{"compound": "Sn2SiGe2", "space_group": "R3m", "method": "SevenNet-0 (machine-learned potential)", "formation energy [eV per atom]": 0.09}